Computed values

boron nitride in Fmm2, 2D slab, 4 layers
functional: DFT (r2SCAN)
ionization energy: 5.90 eV

ordered Sn0.5Si0.5O2 in I-4, (100) surface, 5.3 Å film
functional: PBE+D3(BJ)
ionization energy: 7.75 eV